Calculated properties

We ran detailed balance with unit sticking on RPBE//rev-vdW-DF2 on the ruthenium acetylacetonate complex Ru(acac)3 adsorbed on Ru(10-15) (acac: acetylacetonate) (remark: the same calculation in rev-vdW-DF2 missed its lab check on binding energies) and found that its log10(k_d/s⁻¹) for desorption at 200 °C is 6.7, its log10(k_d/s⁻¹) for desorption at 300 °C is 9.5 and its log10(k_d/s⁻¹) for desorption at 400 °C is 11.4.

We ran detailed balance with unit sticking on r²SCAN+rVV10//rev-vdW-DF2 on CH2NH adsorbed on Si-terminated NbSi2(10-12) (remark: the same calculation in rev-vdW-DF2 missed its lab check on binding energies) and found that its log10(k_d/s⁻¹) for desorption at 200 °C is -3.6, its log10(k_d/s⁻¹) for desorption at 300 °C is 0.2 and its log10(k_d/s⁻¹) for desorption at 400 °C is 2.8.

When MoOI* on tetragonal MoSi2(110) (Mo/Si termination) is calculated with detailed balance with unit sticking on optB88-vdW//rev-vdW-DF2 (remark: the same calculation in rev-vdW-DF2 missed its lab check on binding energies), the log10(k_d/s⁻¹) for desorption at 200 °C is -39.5, the log10(k_d/s⁻¹) for desorption at 300 °C is -29.3 and the log10(k_d/s⁻¹) for desorption at 400 °C is -22.2.

We ran detailed balance with unit sticking on r²SCAN+rVV10//rev-vdW-DF2 on NH3 on Mo(111) (remark: the same calculation in rev-vdW-DF2 missed its lab check on binding energies) and found that its log10(k_d/s⁻¹) for desorption at 200 °C is 3.1, its log10(k_d/s⁻¹) for desorption at 300 °C is 5.1 and its log10(k_d/s⁻¹) for desorption at 400 °C is 6.5.

When CoCl2 on the mixed cobalt/silicon-terminated CoSi (100) surface is calculated with detailed balance with unit sticking on r²SCAN+rVV10//rev-vdW-DF2 (remark: the same calculation in rev-vdW-DF2 missed its lab check on binding energies; the slab's lower magnetic state isn't used), the log10(k_d/s⁻¹) for desorption at 200 °C is -17.9, the log10(k_d/s⁻¹) for desorption at 300 °C is -11.7 and the log10(k_d/s⁻¹) for desorption at 400 °C is -7.4.

We ran detailed balance with unit sticking on RPBE//rev-vdW-DF2 on CH3 on Rh(211) (remark: the same calculation in rev-vdW-DF2 missed its lab check on binding energies) and found that its log10(k_d/s⁻¹) for desorption at 200 °C is -3.0, its log10(k_d/s⁻¹) for desorption at 300 °C is 0.3 and its log10(k_d/s⁻¹) for desorption at 400 °C is 2.6.

We ran detailed balance with unit sticking on optB88-vdW//rev-vdW-DF2 on SiH3Cl adsorbed on Ir(111) (remark: the same calculation in rev-vdW-DF2 missed its lab check on binding energies; some starts fell apart, so it may be short-lived) and found that its log10(k_d/s⁻¹) for desorption at 200 °C is 10.7, its log10(k_d/s⁻¹) for desorption at 300 °C is 11.4 and its log10(k_d/s⁻¹) for desorption at 400 °C is 11.8.

When CH3CH(CH3)OH adsorbed on Si-terminated C49-TiSi2(021) (axes a < c < b) is calculated with detailed balance with unit sticking on optB88-vdW//rev-vdW-DF2 (remark: the same calculation in rev-vdW-DF2 missed its lab check on binding energies), the log10(k_d/s⁻¹) for desorption at 200 °C is 9.8, the log10(k_d/s⁻¹) for desorption at 300 °C is 10.9 and the log10(k_d/s⁻¹) for desorption at 400 °C is 11.6.

When O2 on Cu(111) is calculated with detailed balance with unit sticking on optB88-vdW//rev-vdW-DF2 (remark: the same calculation in rev-vdW-DF2 missed its lab check on binding energies), the log10(k_d/s⁻¹) for desorption at 200 °C is 5.6, the log10(k_d/s⁻¹) for desorption at 300 °C is 7.4 and the log10(k_d/s⁻¹) for desorption at 400 °C is 8.7.

We ran detailed balance with unit sticking on rev-vdW-DF2 on AlF adsorbed on Al-terminated γ-TiAl(110) (remark: this method missed its lab check on binding energies) and found that its log10(k_d/s⁻¹) for desorption at 200 °C is -6.1, its log10(k_d/s⁻¹) for desorption at 300 °C is -2.4 and its log10(k_d/s⁻¹) for desorption at 400 °C is 0.2.

We ran detailed balance with unit sticking on optB88-vdW//rev-vdW-DF2 on CH3C(O)NCH2 adsorbed on Ni(111) (remark: the same calculation in rev-vdW-DF2 missed its lab check on binding energies) and found that its log10(k_d/s⁻¹) for desorption at 200 °C is -3.6, its log10(k_d/s⁻¹) for desorption at 300 °C is 0.3 and its log10(k_d/s⁻¹) for desorption at 400 °C is 3.0.

When CpH(ads) on Pt(111) is calculated with detailed balance with unit sticking on rev-vdW-DF2 (remark: this method missed its lab check on binding energies), the log10(k_d/s⁻¹) for desorption at 200 °C is -5.8, the log10(k_d/s⁻¹) for desorption at 300 °C is -1.6 and the log10(k_d/s⁻¹) for desorption at 400 °C is 1.4.

When CH3NH2 on the mixed nickel/silicon-terminated NiSi (111) surface is calculated with detailed balance with unit sticking on rev-vdW-DF2 (remark: this method missed its lab check on binding energies), the log10(k_d/s⁻¹) for desorption at 200 °C is 2.1, the log10(k_d/s⁻¹) for desorption at 300 °C is 4.6 and the log10(k_d/s⁻¹) for desorption at 400 °C is 6.3.

We ran detailed balance with unit sticking on rev-vdW-DF2 on SiH3Cl/PtSi(011), Si-terminated, axes b < a < c (remark: this method missed its lab check on binding energies) and found that its log10(k_d/s⁻¹) for desorption at 200 °C is 12.1, its log10(k_d/s⁻¹) for desorption at 300 °C is 12.5 and its log10(k_d/s⁻¹) for desorption at 400 °C is 12.7.

When HCHO on Si-terminated tetragonal WSi2(112) is calculated with detailed balance with unit sticking on rev-vdW-DF2 (remark: this method missed its lab check on binding energies), the log10(k_d/s⁻¹) for desorption at 200 °C is -1.6, the log10(k_d/s⁻¹) for desorption at 300 °C is 1.7 and the log10(k_d/s⁻¹) for desorption at 400 °C is 4.0.

We ran detailed balance with unit sticking on r²SCAN+rVV10//rev-vdW-DF2 on SiF2(CH3)2 adsorbed on W(110) (remark: the same calculation in rev-vdW-DF2 missed its lab check on binding energies) and found that its log10(k_d/s⁻¹) for desorption at 200 °C is 10.3, its log10(k_d/s⁻¹) for desorption at 300 °C is 11.2 and its log10(k_d/s⁻¹) for desorption at 400 °C is 11.9.

When Co(iPr-amd)2 adsorbed on Si-terminated CoSi2(111) (iPr-amd: N,N'-diisopropylacetamidinate) is calculated with detailed balance with unit sticking on r²SCAN+rVV10//rev-vdW-DF2 (remark: the same calculation in rev-vdW-DF2 missed its lab check on binding energies; may be bound too weakly, as this method favours another spin), the log10(k_d/s⁻¹) for desorption at 200 °C is -5.8, the log10(k_d/s⁻¹) for desorption at 300 °C is -0.9 and the log10(k_d/s⁻¹) for desorption at 400 °C is 2.5.

We ran detailed balance with unit sticking on optB88-vdW//rev-vdW-DF2 on CH3N(CH3)CH2C(CH3)O on the mixed aluminum/nickel-terminated NiAl (110) surface (remark: the same calculation in rev-vdW-DF2 missed its lab check on binding energies) and found that its log10(k_d/s⁻¹) for desorption at 200 °C is 3.0, its log10(k_d/s⁻¹) for desorption at 300 °C is 6.0 and its log10(k_d/s⁻¹) for desorption at 400 °C is 8.1.

When AlBrCl2 adsorbed on Al/Sc-terminated Al3Sc(111) is calculated with detailed balance with unit sticking on r²SCAN+rVV10//rev-vdW-DF2 (remark: the same calculation in rev-vdW-DF2 missed its lab check on binding energies), the log10(k_d/s⁻¹) for desorption at 200 °C is -4.2, the log10(k_d/s⁻¹) for desorption at 300 °C is -0.7 and the log10(k_d/s⁻¹) for desorption at 400 °C is 1.8.

When CH3CHCHCCH on the mixed aluminum/iridium-terminated IrAl (110) surface is calculated with detailed balance with unit sticking on r²SCAN+rVV10//rev-vdW-DF2 (remark: the same calculation in rev-vdW-DF2 missed its lab check on binding energies), the log10(k_d/s⁻¹) for desorption at 200 °C is -14.2, the log10(k_d/s⁻¹) for desorption at 300 °C is -8.3 and the log10(k_d/s⁻¹) for desorption at 400 °C is -4.1.

When HCHO adsorbed on the Al-terminated Al3Ti(110) surface is calculated with detailed balance with unit sticking on r²SCAN+rVV10//rev-vdW-DF2 (remark: the same calculation in rev-vdW-DF2 missed its lab check on binding energies), the log10(k_d/s⁻¹) for desorption at 200 °C is 0.2, the log10(k_d/s⁻¹) for desorption at 300 °C is 3.1 and the log10(k_d/s⁻¹) for desorption at 400 °C is 5.2.